Calculated properties

r2SCAN with the coupling to phonons gives Zr4N3H (space group R3m) a linear specific heat coefficient at the r2SCAN level of 5.48 mJ/(mol K²).
DFT-r2SCAN gives HfSnTe3 (space group Fddd) a bulk modulus B0 of 26 GPa.
phonons at Γ and the response to a field (r2SCAN+rVV10) predicts that MgCd7Te16 (space group P-1) (temperature: 900, bands: hse06, carriers: electrons, doping: 19) has a total (electronic + ionic) dielectric constant passed to AMSET of 19.9 and a ħω_po of 15 meV.
r2SCAN+U+rVV10 predicts that Hg2WO4 (space group C2/c) (temperature: 300) has a largest principal value of the r2SCAN+U BTE lattice thermal conductivity tensor at 300 K of 4.07 W m⁻¹ K⁻¹, an orientation-averaged κph at 300 K with all elements monoisotopic (Boltzmann transport, r2SCAN with a Hubbard U correction) of 2.29 W m⁻¹ K⁻¹, a r2SCAN+U BTE 4ph share of heat-carrying phonon scattering at T = 300 K of 18.2 %, a thermal-conductivity-weighted median phonon mean free path Λ50 at 300 K (Boltzmann transport, r2SCAN with Hubbard U) of 20.7 nm, a lattice thermal conductivity along the a axis at 300 K from the Boltzmann transport equation with r2SCAN+U of 2.29 W m⁻¹ K⁻¹ and a lattice thermal conductivity along the b axis at 300 K (BTE, r2SCAN+U) of 1.00 W m⁻¹ K⁻¹.
DFT-r2SCAN gives Ta6O7 (space group Fm-3m) a volume of 12 Å³ per atom.
DFT-HSE06 predicts that lead metaniobate (PbNb2O6) (space group Pbcn) has a calculated band gap Eg of 4.0 eV.
DFT-r2SCAN predicts that Ti3GaC2 MAX phase has a volume of 12 Å³ per atom.
Boltzmann equation in r2SCAN+U predicts that Sc3MoO6 (space group R-3) has a κC/(κP + κC) at T = 300 K (r2SCAN+U phonon BTE) of 4.61 % and an average phonon linewidth-to-frequency ratio at 300 K from the Boltzmann transport equation with r2SCAN+U of 1.19 %.